Within r2SCAN, Ta<sub>5</sub>W<sub>4</sub>Mn in P4/mmm is found to have a volume per atom of 16.3 Å³ per atom. W<sub>3</sub>O<sub>8</sub> in P2/c was studied in r2SCAN+U, where its m<sub>e</sub>* at 24° from the (100) plane normal equals 5.6 mₑ, its m<sub>e</sub>* along b equals 7.7 mₑ and its electron effective mass m<sub>e</sub>* at 5° to [10−1] equals 18 mₑ. KOsBr<sub>6</sub> in R-3m was studied in r2SCAN+rVV10, where its minimum osmium–bromine bond distance d<sub>min</sub> equals 2.46 Å and its minimum potassium–bromine bond distance d<sub>min</sub> equals 3.51 Å. Within r2SCAN+U, CuCoPu<sub>2</sub>O<sub>8</sub> in Cmmm is found to have an electron effective mass for density of states calculations of 9.0 mₑ, a conduction-band effective DOS at room temperature of 6.8e+20 cm⁻³, a ΔE to next CB (same spin) of 0.00 eV, a hole effective mass of 3.7 mₑ, a density of states effective mass of holes of 7.5 mₑ and an effective density of states in the valence band at room temperature of 5.1e+20 cm⁻³.